Calculated properties

monoclinic HfNb5 (C2/m, #12)
functional: DFT (r2SCAN)
shortest center-to-vertex distance in the Hf coordination polyhedron: 2.955 Å
maximum first-shell Hf–neighbour separation r_max: 3.359 Å

orthorhombic CaCu2NSi2 (Fmmm, #69)
functional: LAK
DOS near EF (about ±0.4 eV): 0.261 states/eV per atom